Computed values

Cr₃Fe₃GeAs₂ in P6̄2m
functional: r²SCAN
main component Vzz of the EFG tensor at Ge: -8.47 ×10²¹ V/m²
Ge-site field-gradient asymmetry parameter: 0.00
magnitude of CQ(Ge): 40.1 MHz
position of the highest-frequency peak in the germanium NQR spectrum: 6.69 MHz
main component Vzz of the EFG tensor at As: 2.31 ×10²¹ V/m²
As-site field-gradient asymmetry parameter: 0.00

Sn₄SI₆ in C2/m
functional: r²SCAN+rVV10
me* along b: 0.22 mₑ
electron effective mass along the a axis: 0.43 mₑ

CaFeRuP2 in I-4m2
functional: r²SCAN
bulk modulus B: 97 GPa

NiTi₃Sn₂(PO₄)₆ in R3
functional: HSE06
calculated minimum vertical gap between the valence and conduction bands: 3.93 eV
calculated Eg (with SOC): 3.92 eV

NbV₂Al₂ in C2/m
functional: r²SCAN
E_form: -0.2 eV per atom

HfTi₂Se₄ in C2/m
functional: r²SCAN
C11: 120 GPa
C12: 42.6 GPa
C13: 40.4 GPa
C22: 103 GPa
C23: 40.6 GPa
C33: 136 GPa

SrIrVO6 in C2
functional: r²SCAN
Bader volume averaged over Sr sites: 17.1 Å³
Bader volume averaged over Ir sites: 11.7 Å³
Bader volume averaged over V sites: 6.4 Å³
Bader volume averaged over O sites: 14.0 Å³

Na₂PO₂N in Cmc2₁
functional: r²SCAN
cell volume per atom: 12 Å^3/atom